Q: What does PBEsol give for a single Cu adatom on Cu(111) with Pt in a quarter of its top layer (remark: the same calculation in r2SCAN+rVV10 missed its lab check on metal adatoms; the added element's arrangement is assumed)?
A: The adatom adsorption energy, E_ads = E(slab+atom) − E(slab) − E(atom) is -3.062 eV.

Q: What does RPBE give for an isolated Ir adatom on strained Co(0001) (in-plane ε_xx = ε_yy = −1.5%) (remark: the same calculation in r2SCAN+rVV10 missed its lab check on metal adatoms)?
A: The adatom adsorption energy, E_ads = E(slab+atom) − E(slab) − E(atom) is -4.916 eV.

Task: estimate the PBEsol result for an individual Ni atom on the (111) surface of Ir (remark: the same calculation in r2SCAN+rVV10 missed its lab check on metal adatoms; functionals disagree on its spin).
Answer: adatom adsorption energy, E_ads = E(slab+atom) − E(slab) − E(atom) -4.622 eV

Task: estimate the rev-vdW-DF2 result for a single Ag adatom on clean TiN(100) (remark: the same calculation in r2SCAN+rVV10 missed its lab check on metal adatoms; the program warned about an electronic state).
Answer: adatom adsorption energy, E_ads = E(slab+atom) − E(slab) − E(atom) -1.442 eV

Q: What does RPBE give for a lone Ru adatom on Ru(0001) capped with one pseudomorphic Pt monolayer (remark: the same calculation in r2SCAN+rVV10 missed its lab check on metal adatoms; the added element's arrangement is assumed)?
A: The adatom adsorption energy, E_ads = E(slab+atom) − E(slab) − E(atom) is -3.127 eV.

Q: What does PBEsol give for an individual Pt atom on the (110) surface of W (remark: the same calculation in r2SCAN+rVV10 missed its lab check on metal adatoms)?
A: The adatom adsorption energy, E_ads = E(slab+atom) − E(slab) − E(atom) is -7.154 eV.

Q: What does PBEsol give for a single Ru adatom on one layer of pseudomorphic Pd on Mo(110) (remark: the same calculation in r2SCAN+rVV10 missed its lab check on metal adatoms; the added element's arrangement is assumed)?
A: The adatom adsorption energy, E_ads = E(slab+atom) − E(slab) − E(atom) is -4.285 eV.

Task: estimate the r2SCAN+rVV10 result for a lone Co adatom on the Sn-alloyed Ta(110) surface, with Sn in 25% of top-layer sites (remark: this method missed its lab check on metal adatoms; functionals disagree on its spin; the added element's arrangement is assumed).
Answer: adatom adsorption energy, E_ads = E(slab+atom) − E(slab) − E(atom) -4.077 eV

Q: What does RPBE give for a lone Rh adatom on an Ir-doped Rh(111) surface (1/4 of top-layer sites substituted) (remark: the same calculation in r2SCAN+rVV10 missed its lab check on metal adatoms; the added element's arrangement is assumed)?
A: The adatom adsorption energy, E_ads = E(slab+atom) − E(slab) − E(atom) is -3.872 eV.

Task: estimate the r2SCAN+rVV10 result for a lone Cr adatom on H/Si(111) with every first-layer Si atom bearing one H (remark: this method missed its lab check on metal adatoms; may depend on the cell and k-mesh).
Answer: adatom adsorption energy, E_ads = E(slab+atom) − E(slab) − E(atom) -0.991 eV

Task: estimate the rev-vdW-DF2 result for a single Cu adatom on monolayer MoS2 under 3% of biaxial tension (remark: the same calculation in r2SCAN+rVV10 missed its lab check on metal adatoms).
Answer: adatom adsorption energy, E_ads = E(slab+atom) − E(slab) − E(atom) -1.544 eV